- Er1 Pm3 (P6_3/mmc, #194): PBEsol, Reuss's bound at 300 K PBEsol Reuss bulk modulus KR at room temperature 37.6 GPa
- Mn3AlC (Pm-3m): PBEsol, Reuss's bound at 300 K PBEsol Reuss bulk modulus KR at room temperature 223.2 GPa